Q: What does r2SCAN+rVV10 give for a free-standing (110) film of 10 cation layers cut from rock salt (Fm-3m) MgO (2×2 cell, with 1 H2O taken up on each face per 50 Å² cell) (remark: not checked against measurements)?
A: The energy relative to the bulk rock salt (Fm-3m) phase and free H2O at 0 K is 284.3 meV per cation.